Relaxed structures from a DFT study of S on Sb's site at the Sb core of the 30° Shockley partial in AlSb (F-43m)

They can include metastable forms and reference structures, such as a clean host or a free molecule. Learned potentials proposed many of the starting structures, and made any amorphous part.

The defect in the dipole's cell (Al288SSb287, charge +1), relaxed in r2SCAN:
576
Lattice="23.3494 -21.4254 1.0394 22.1577 21.4254 -0.9375 0 0 17.4789" pbc="T T T"
Sb 13.61 10.24 -0.398
Al 16.149 11.123 -0.263
Al 31.299 11.18 -0.33
Sb 18.716 6.675 -0.212
Sb 26.311 6.679 -0.179
Al 21.247 7.559 -0.176
Al 28.826 7.574 -0.237
Sb 21.227 10.238 -0.194
Sb 28.796 10.25 -0.244
Al 23.754 11.128 -0.189
Sb 16.181 13.808 -0.234
Sb 23.768 13.807 -0.152
Al 18.719 14.694 -0.16
Al 26.291 14.704 -0.19
Sb 23.868 3.109 -0.09
Al 18.773 3.997 -0.134
Al 26.383 4.004 -0.116
Sb 18.793 17.374 -0.062
Sb 26.338 17.38 -0.105
Al 23.996 0.435 0.042
Al 21.331 18.28 -0.038
Sb 13.862 -0.468 0.143
Al 16.382 0.441 0.064
Al 14.085 -3.127 0.278
Al 29.271 -3.12 0.256
Sb 31.913 -7.567 0.423
Sb 34.463 -3.914 0.418
Al 11.622 -6.645 0.5
Al 34.444 -6.62 0.526
Sb 11.571 -3.959 0.481
Sb 9.131 -7.583 0.637
Al 6.699 -3.143 0.745
Al 37.021 -3.071 0.911
Sb 6.95 -0.472 0.921
Al 4.443 0.455 1.039
Sb 44.889 -0.464 1.187
Al 42.394 0.45 1.249
Sb 4.647 3.128 1.317
Sb 37.197 -0.411 1.382
Al 7.222 3.968 1.397
Sb 7.257 6.657 1.506
Al 37.579 4.084 1.62
Sb 37.621 6.745 1.663
Al 9.799 7.537 1.699
Sb 12.348 2.981 1.842
Sb 35.073 3.256 1.815
Al 32.586 7.636 1.805
Sb 32.565 10.299 1.828
Al 12.344 11.165 1.761
Sb 14.877 6.628 1.87
Sb 30.094 6.689 1.939
Sb 17.416 10.224 1.933
Al 27.541 11.145 1.949
Al 14.901 3.931 1.956
Al 30.159 4.011 2.007
Sb 22.523 6.675 2.015
Al 17.416 7.536 1.958
Al 25.046 7.567 2.005
Sb 25.021 10.245 1.992
Al 19.951 11.118 1.988
Sb 19.978 13.801 2.026
Sb 27.546 13.824 1.985
Al 22.509 14.697 2.041
Sb 32.743 -0.456 2.119
Sb 20.064 3.113 2.067
Sb 27.653 3.111 2.071
Al 22.589 3.999 2.081
Sb 22.577 17.377 2.136
Al 25.108 18.285 2.105
Sb 25.299 -0.459 2.22
Al 20.192 0.442 2.226
Al 27.812 0.436 2.183
Sb 17.672 -0.448 2.258
Al 12.493 0.32 2.326
Sb 20.404 -18.296 2.399
Al 22.927 -17.391 2.359
Sb 22.998 -14.715 2.447
Al 22.993 -6.689 2.45
Sb 22.928 -4.014 2.374
Al 17.846 -3.119 2.391
Al 25.451 -3.131 2.381
Al 17.974 -13.8 2.509
Al 25.528 -13.825 2.458
Sb 17.979 -11.13 2.534
Sb 25.552 -11.148 2.487
Al 28.088 -10.27 2.535
Al 20.497 -10.246 2.486
Sb 20.472 -7.573 2.465
Sb 28.077 -7.59 2.502
Al 15.406 -6.683 2.538
Sb 15.339 -4.011 2.474
Sb 30.565 -4.015 2.481
Al 33.09 -3.08 2.534
Al 30.608 -6.694 2.583
Al 35.054 0.717 2.629
Sb 33.168 -11.189 2.691
Al 12.919 -10.229 2.654
Sb 12.886 -7.552 2.664
Sb 35.715 -7.561 2.742
Al 10.384 -3.023 2.713
S 10.395 -0.681 2.713
Al 7.904 -6.694 2.846
Sb 7.914 -4.014 2.925
Al 38.262 -6.706 2.979
Sb 38.324 -4.024 3.074
Al 8.317 0.344 3.111
Al 40.885 -3.147 3.167
Sb 3.151 -0.457 3.203
Al 0.641 0.454 3.286
Sb 41.149 -0.476 3.412
Al 38.65 0.399 3.523
Sb 8.532 3.016 3.578
Sb 38.805 3.099 3.755
Sb 11.072 6.614 3.922
Al 36.361 7.636 3.855
Al 11.072 3.914 3.966
Al 33.87 4.186 4.007
Sb 33.828 6.826 3.997
Al 13.605 7.542 4.031
Sb 13.61 10.24 3.971
Al 31.307 11.154 4.035
Al 28.83 7.575 4.127
Sb 28.795 10.249 4.123
Al 16.147 11.129 4.106
Sb 16.173 13.817 4.138
Sb 16.235 3.099 4.177
Sb 31.427 3.109 4.179
Al 18.771 3.992 4.232
Al 26.382 3.999 4.249
Sb 18.712 6.669 4.157
Sb 26.315 6.676 4.186
Al 21.243 7.556 4.191
Sb 21.226 10.235 4.174
Al 23.752 11.126 4.179
Sb 23.767 13.805 4.217
Al 18.713 14.697 4.212
Al 26.29 14.702 4.186
Al 31.523 0.412 4.329
Sb 23.869 3.108 4.273
Sb 18.78 17.378 4.316
Sb 26.338 17.379 4.276
Al 21.319 18.282 4.33
Sb 21.509 -0.452 4.399
Sb 29.023 -0.462 4.41
Al 16.366 0.434 4.425
Al 24.021 0.435 4.388
Sb 24.183 -18.292 4.536
Al 26.726 -17.398 4.545
Al 21.648 -3.125 4.543
Sb 13.836 -0.48 4.539
Al 19.147 -17.398 4.596
Sb 26.793 -14.719 4.642
Al 21.737 -13.823 4.637
Sb 24.264 -7.581 4.643
Al 19.202 -6.686 4.646
Sb 19.135 -4.014 4.57
Sb 26.733 -4.026 4.587
Al 29.259 -3.126 4.631
Sb 19.218 -14.719 4.678
Al 29.337 -13.843 4.713
Sb 29.366 -11.156 4.733
Sb 21.756 -11.145 4.668
Al 24.282 -10.258 4.667
Al 16.716 -10.244 4.725
Sb 16.688 -7.575 4.705
Al 26.794 -6.703 4.673
Al 14.087 -3.142 4.677
Sb 14.2 -11.128 4.807
Sb 31.917 -7.564 4.792
Sb 34.481 -3.912 4.782
Al 31.904 -10.261 4.851
Al 11.623 -6.675 4.868
Al 34.45 -6.619 4.891
Sb 11.579 -3.986 4.894
Sb 9.131 -7.605 5.013
Al 6.7 -3.141 5.16
Al 35.106 0.717 5.245
Al 37.06 -3.104 5.26
Sb 6.97 -0.469 5.298
Al 4.45 0.454 5.384
Sb 44.853 -0.46 5.55
Al 42.345 0.45 5.64
Sb 37.422 -0.477 5.728
Sb 4.646 3.124 5.685
Al 7.217 3.965 5.753
Al 37.601 4.087 5.948
Sb 7.257 6.656 5.856
Sb 37.627 6.748 6.017
Sb 35.112 3.234 6.139
Al 9.796 7.539 6.072
Al 12.342 11.165 6.131
Sb 12.395 3.035 6.227
Sb 14.894 6.656 6.244
Al 32.579 7.637 6.21
Sb 32.564 10.294 6.213
Al 14.936 3.97 6.335
Al 30.148 4.012 6.344
Sb 30.086 6.688 6.307
Al 17.431 7.552 6.329
Sb 17.423 10.235 6.3
Al 27.528 11.115 6.321
Sb 20.072 3.113 6.431
Sb 27.643 3.109 6.44
Al 22.594 3.996 6.448
Sb 22.522 6.671 6.381
Al 25.044 7.556 6.371
Sb 25.009 10.231 6.36
Al 19.956 11.121 6.356
Sb 19.98 13.802 6.392
Sb 27.517 13.786 6.362
Al 22.508 14.697 6.408
Sb 32.954 -0.396 6.478
Sb 22.569 17.376 6.5
Al 25.093 18.289 6.475
Sb 17.738 -0.457 6.576
Sb 25.269 -0.463 6.599
Al 20.241 0.442 6.566
Al 27.769 0.434 6.578
Al 22.92 -17.391 6.728
Sb 22.923 -4.016 6.741
Sb 20.392 -18.295 6.771
Sb 22.994 -14.714 6.816
Al 25.525 -13.822 6.824
Sb 20.47 -7.574 6.832
Al 22.99 -6.69 6.819
Sb 15.379 -4.041 6.835
Sb 30.589 -3.992 6.846
Al 17.875 -3.128 6.751
Al 25.445 -3.134 6.75
Al 12.642 0.405 6.797
Al 17.979 -13.799 6.872
Sb 17.979 -11.13 6.901
Sb 25.553 -11.143 6.855
Al 28.09 -10.263 6.907
Al 20.497 -10.247 6.854
Sb 28.085 -7.58 6.873
Al 15.426 -6.711 6.9
Al 33.121 -3.046 6.892
Al 12.934 -10.281 7.006
Sb 12.921 -7.622 6.995
Al 30.619 -6.677 6.951
Sb 33.166 -11.188 7.061
Sb 35.71 -7.56 7.113
Al 7.871 -6.755 7.225
Al 10.38 -3.262 7.201
Sb 7.869 -4.099 7.324
Al 38.255 -6.703 7.358
Sb 38.305 -4.018 7.469
Al 40.862 -3.135 7.544
Sb 3.132 -0.453 7.542
Al 0.635 0.459 7.624
Al 8.012 0.465 7.614
Sb 41.056 -0.455 7.815
Sb 10.381 -0.666 7.87
Al 38.546 0.479 7.972
Sb 8.468 3.099 7.977
Sb 38.78 3.156 8.138
Al 36.365 7.607 8.224
Al 11.06 3.914 8.339
Sb 11.066 6.617 8.294
Sb 13.609 10.245 8.34
Al 33.865 4.058 8.353
Sb 33.852 6.727 8.357
Al 13.602 7.549 8.402
Al 31.294 11.146 8.411
Sb 16.275 3.11 8.545
Sb 31.388 3.133 8.539
Sb 18.727 6.683 8.527
Al 28.823 7.558 8.502
Sb 21.227 10.239 8.545
Sb 28.79 10.23 8.496
Al 16.149 11.126 8.475
Al 23.751 11.125 8.55
Sb 16.178 13.81 8.503
Al 31.6 0.469 8.62
Sb 23.869 3.106 8.645
Al 18.797 4.008 8.6
Al 26.383 3.998 8.621
Sb 26.308 6.671 8.558
Al 21.255 7.563 8.561
Sb 23.755 13.802 8.589
Al 18.715 14.695 8.576
Al 26.275 14.694 8.558
Sb 26.306 17.37 8.647
Sb 29.089 -0.452 8.748
Sb 18.783 17.375 8.673
Al 21.318 18.281 8.694
Sb 21.501 -0.454 8.777
Al 24.008 0.433 8.769
Al 16.565 0.451 8.779
Sb 24.18 -18.289 8.901
Al 26.722 -17.391 8.913
Sb 19.142 -4.018 8.943
Al 21.652 -3.126 8.916
Sb 14.11 -0.492 8.861
Al 19.142 -17.389 8.969
Sb 26.791 -14.715 9.007
Al 21.734 -13.818 9.007
Sb 21.754 -11.14 9.038
Al 24.281 -10.254 9.036
Sb 24.264 -7.576 9.012
Al 19.202 -6.692 9.017
Al 26.796 -6.696 9.041
Sb 26.738 -4.017 8.955
Al 14.138 -3.173 9.033
Al 29.268 -3.121 8.994
Sb 19.212 -14.71 9.05
Al 29.34 -13.856 9.079
Sb 29.366 -11.165 9.1
Al 16.713 -10.26 9.097
Sb 16.69 -7.59 9.081
Sb 14.199 -11.155 9.182
Al 31.901 -10.261 9.221
Sb 31.912 -7.564 9.163
Al 11.686 -6.863 9.234
Sb 11.707 -4.237 9.249
Sb 34.463 -3.912 9.157
Al 34.444 -6.618 9.264
Sb 9.135 -7.626 9.385
Al 6.655 -3.136 9.525
Al 37.023 -3.069 9.649
Sb 6.719 -0.453 9.741
Al 4.266 0.481 9.8
Sb 44.874 -0.461 9.896
Al 42.381 0.453 9.974
Sb 37.2 -0.408 10.119
Sb 4.614 3.14 10.068
Al 7.192 3.988 10.164
Sb 7.245 6.673 10.248
Al 37.577 4.089 10.361
Sb 37.617 6.752 10.409
Al 9.793 7.542 10.446
Al 32.584 7.618 10.547
Al 12.342 11.168 10.501
Sb 12.442 3.065 10.574
Sb 35.072 3.257 10.555
Sb 14.909 6.678 10.608
Sb 32.569 10.275 10.569
Al 14.967 3.998 10.695
Al 30.155 4.002 10.748
Sb 30.09 6.677 10.68
Al 17.443 7.566 10.698
Al 25.046 7.56 10.744
Sb 17.426 10.246 10.673
Sb 25.012 10.234 10.731
Al 19.958 11.128 10.727
Al 27.531 11.12 10.688
Sb 27.525 13.791 10.724
Sb 10.445 -0.682 10.84
Sb 20.081 3.117 10.805
Sb 27.648 3.106 10.812
Al 22.599 4.001 10.819
Sb 22.526 6.676 10.754
Sb 19.972 13.807 10.766
Al 22.499 14.697 10.781
Al 25.068 18.284 10.847
Sb 32.742 -0.454 10.86
Al 27.803 0.432 10.925
Sb 22.548 17.375 10.876
Sb 17.782 -0.455 10.993
Sb 25.289 -0.459 10.964
Al 12.841 0.437 11
Al 20.269 0.447 10.964
Sb 20.395 -18.294 11.135
Al 22.917 -17.386 11.092
Sb 22.925 -4.012 11.116
Al 17.891 -3.128 11.129
Al 25.449 -3.132 11.122
Sb 22.994 -14.711 11.184
Al 25.524 -13.821 11.193
Sb 25.549 -11.144 11.224
Al 20.494 -10.246 11.227
Sb 20.468 -7.571 11.208
Sb 28.075 -7.589 11.241
Al 22.99 -6.688 11.191
Sb 15.397 -4.044 11.215
Sb 30.563 -4.014 11.221
Al 17.973 -13.801 11.251
Sb 17.976 -11.131 11.279
Al 28.086 -10.27 11.273
Al 15.433 -6.715 11.275
Al 30.607 -6.693 11.324
Al 33.089 -3.08 11.274
Sb 33.166 -11.184 11.431
Al 12.947 -10.319 11.399
Sb 12.947 -7.672 11.412
Al 10.425 -3.304 11.393
Al 35.055 0.717 11.369
Sb 35.714 -7.558 11.481
Al 7.879 -6.739 11.586
Al 38.262 -6.704 11.718
Sb 7.891 -4.078 11.663
Sb 38.323 -4.021 11.813
Al 40.883 -3.144 11.907
Al 8.172 0.397 11.885
Sb 3.024 -0.458 11.956
Al 0.548 0.465 12.032
Sb 41.154 -0.473 12.151
Al 38.653 0.401 12.264
Sb 8.515 3.05 12.329
Sb 38.802 3.103 12.498
Al 36.363 7.632 12.616
Al 11.088 3.902 12.7
Sb 11.075 6.61 12.655
Sb 33.828 6.823 12.743
Sb 13.61 10.248 12.71
Al 33.87 4.184 12.75
Al 13.606 7.552 12.768
Al 16.148 11.135 12.847
Al 31.307 11.141 12.773
Sb 16.269 3.115 12.915
Sb 31.425 3.108 12.921
Sb 18.726 6.682 12.897
Sb 26.314 6.672 12.929
Al 21.254 7.563 12.932
Al 28.828 7.569 12.869
Sb 21.228 10.24 12.914
Sb 28.795 10.239 12.863
Al 23.753 11.127 12.919
Sb 16.172 13.821 12.879
Al 26.28 14.699 12.92
Sb 23.867 3.108 13.018
Al 18.793 4.007 12.971
Al 26.381 3.997 12.992
Sb 23.76 13.804 12.955
Al 18.711 14.699 12.955
Sb 26.324 17.375 13
Al 16.498 0.449 13.146
Al 24.021 0.435 13.145
Al 31.52 0.411 13.071
Sb 18.773 17.38 13.06
Al 21.31 18.284 13.078
Sb 14.024 -0.469 13.231
Sb 29.018 -0.461 13.153
Sb 21.51 -0.449 13.174
Sb 24.157 -18.286 13.276
Al 19.145 -17.396 13.338
Al 26.698 -17.381 13.29
Sb 19.142 -4.011 13.328
Sb 26.73 -4.025 13.33
Al 21.654 -3.123 13.293
Sb 19.216 -14.717 13.421
Sb 26.782 -14.706 13.382
Al 21.736 -13.821 13.379
Sb 21.753 -11.143 13.41
Al 24.28 -10.257 13.408
Sb 24.26 -7.58 13.385
Al 19.203 -6.685 13.396
Al 26.792 -6.703 13.414
Al 14.116 -3.144 13.379
Al 29.256 -3.125 13.372
Al 29.33 -13.837 13.46
Sb 29.364 -11.151 13.474
Al 16.715 -10.246 13.475
Sb 16.69 -7.576 13.465
Sb 31.917 -7.562 13.532
Sb 34.482 -3.911 13.522
Sb 14.203 -11.134 13.591
Al 31.903 -10.26 13.593
Al 11.67 -6.772 13.584
Al 34.45 -6.619 13.632
Sb 11.657 -4.125 13.586
Sb 9.144 -7.623 13.742
Al 6.677 -3.126 13.872
Al 37.062 -3.103 14.002
Sb 6.785 -0.446 14.03
Al 35.111 0.716 13.984
Al 4.313 0.473 14.121
Sb 44.835 -0.459 14.324
Al 42.331 0.448 14.397
Sb 4.622 3.134 14.419
Sb 37.427 -0.477 14.47
Al 7.205 3.968 14.498
Sb 7.251 6.659 14.603
Al 37.603 4.087 14.698
Sb 37.629 6.748 14.775
Al 9.797 7.532 14.807
Sb 10.289 -0.603 14.918
Sb 12.432 3.054 14.946
Sb 35.114 3.233 14.88
Al 12.342 11.164 14.872
Sb 14.905 6.676 14.977
Al 32.58 7.644 14.954
Sb 17.428 10.244 15.04
Sb 32.564 10.303 14.959
Al 14.948 3.994 15.062
Al 30.148 4.015 15.086
Sb 22.523 6.673 15.125
Sb 30.088 6.692 15.051
Al 17.439 7.563 15.066
Al 25.045 7.56 15.113
Sb 25.013 10.235 15.1
Al 19.961 11.126 15.096
Al 27.532 11.125 15.057
Sb 19.983 13.806 15.133
Sb 27.527 13.796 15.089
Al 22.512 14.7 15.149
Sb 32.957 -0.395 15.216
Sb 20.069 3.115 15.18
Sb 27.644 3.111 15.183
Al 22.592 3.997 15.193
Sb 22.576 17.379 15.241
Al 25.102 18.29 15.208
Al 20.218 0.443 15.342
Al 27.768 0.436 15.324
Sb 25.267 -0.462 15.353
Sb 17.705 -0.446 15.38
Al 12.657 0.396 15.356
Sb 20.386 -18.296 15.515
Al 22.912 -17.389 15.475
Sb 22.922 -4.015 15.492
Al 17.863 -3.118 15.502
Al 25.445 -3.134 15.496
Sb 22.992 -14.712 15.559
Al 17.98 -13.797 15.618
Al 25.523 -13.82 15.571
Sb 25.553 -11.141 15.597
Al 28.09 -10.262 15.65
Al 20.497 -10.245 15.599
Sb 20.468 -7.571 15.583
Sb 28.086 -7.579 15.613
Al 15.413 -6.688 15.649
Al 22.99 -6.69 15.564
Sb 15.362 -4.017 15.581
Sb 30.589 -3.992 15.586
Al 33.121 -3.046 15.632
Sb 17.979 -11.127 15.651
Al 30.62 -6.677 15.691
Al 10.373 -3.105 15.718
Sb 33.167 -11.193 15.8
Al 12.926 -10.244 15.782
Sb 12.901 -7.575 15.797
Sb 35.71 -7.561 15.855
Al 7.88 -6.73 15.938
Sb 7.902 -4.075 16.01
Al 38.255 -6.704 16.102
Sb 38.305 -4.019 16.212
Al 8.223 0.409 16.199
Al 40.862 -3.136 16.292
Sb 3.137 -0.454 16.33
Al 0.639 0.457 16.4
Sb 41.056 -0.458 16.573
Al 38.548 0.474 16.718
Sb 8.487 3.062 16.69
Sb 38.784 3.149 16.881
Al 11.053 3.898 17.048
Sb 11.07 6.605 17.028
Al 36.362 7.626 16.975
Al 33.868 4.062 17.094
Sb 33.853 6.734 17.099
Al 13.6 7.541 17.138
Sb 16.242 3.106 17.284
Sb 31.391 3.136 17.279
Al 31.604 0.472 17.359
Sb 21.483 -0.451 17.541
Sb 29.096 -0.451 17.487
Sb 24.182 -18.29 17.644
Al 19.144 -17.391 17.716
Al 26.724 -17.392 17.655
Sb 19.125 -4.01 17.695
Sb 26.742 -4.018 17.696
Al 21.64 -3.124 17.663
Sb 19.216 -14.713 17.792
Sb 26.793 -14.716 17.752
Al 29.343 -13.856 17.825
Al 21.737 -13.82 17.751
Sb 29.367 -11.166 17.843
Sb 21.758 -11.142 17.779
Al 24.284 -10.255 17.778
Al 16.708 -10.243 17.842
Sb 16.677 -7.571 17.83
Sb 24.268 -7.577 17.753
Al 19.193 -6.684 17.764
Al 26.798 -6.696 17.781
Sb 14.191 -11.129 17.945
Al 31.903 -10.265 17.959
